Computed values

compound, space group, case, method, result, experimental value
Ag3AuZn2O8, P-1, -, DFT-r2SCAN, calculated energy gap 0.83 eV, -
hexagonal Ag₃C, #182, on the lattice of Pd3C, DFT-r2SCAN, reflectance at 589 nm 49.07 %; refractive index n (λ = 589 nm) 2.591; extinction coefficient at 589 nm 2.730; refractive index n (λ = 193 nm) 1.496; extinction coefficient at 193 nm 1.675, -
Ba3NbFe2S9, P-3m1, at 2 GPa, AM05, calculated energy gap 0.00 eV, -
wurtzite MgS, -, -, DFT (LDA), formation enthalpy -1.52 eV/atom, "MgS (niningerite, Fm-3m): formation enthalpy = -348 kJ/mol, or -1.8 eV/atom (298.15 K)"